Simulation summary

Within r²SCAN, a magnesium interstitial in intermetallic TaW (Fd-3m) (remark: sensitive to the k-mesh) is found to have a binding energy of an extra magnesium atom to the host lattice of -8.91 eV and an insertion voltage for a single Mg atom of -4.46 V.
The (111) face of iron germanide Fe₆Ge₅ (C2/m) was studied in r²SCAN, where its surface energy γ equals 1.1 J m-2.
Within r²SCAN+U, the calcium chromium tungsten oxide Ca₁₆Cr₁₅WO₄₈ (P-1) is found to have a volumetric mass density of 4.64 g/cm^3 and an energy above the lowest-energy combination of other phases of 42 meV atom⁻¹.
Mg2CdZn2S5 (I-4m2) was studied in r²SCAN, where its K0 equals 67 GPa.
ordered Ba₀.₇₅Ca₀.₂₅O(100) (Amm2) was studied in r²SCAN, where its surface energy γ equals 0.4 J m-2.
Within r²SCAN, the (001) surface of Hf2NbPb (P4/mmm) is found to have an E_ads of CO (r2SCAN) of -3.42 eV.
Within r²SCAN+rVV10, intermetallic Pt₂Cu₃ (R-3m) is found to have a magnetic moment per atom of 0.0 μ_B/atom.
Within DD-RSH-CAM with spin-orbit coupling, In2TeS4 (I4/m) is found to have a computed electronic band gap of 2.6 eV.